Calculations on the cubic LaN(100)/trigonal Te(10-10) interface with r²SCAN+rVV10 with HSE06 band edges yield a valence-band edge of LaN above that of Te of -0.62 eV and a conduction-band edge of LaN above that of Te of -0.39 eV.
With r²SCAN+rVV10, we obtain for a Ni(001) coating on LiTaO3(10−10) (lithium niobate type) (remark: this method failed a lab check: a work of adhesion's change between two substrates) a work of separation (WoS) of 1.50 J/m², an adhesion work (no more than twice the surface energy of the metal) of 1.50 J/m² and a contact angle of 119 deg.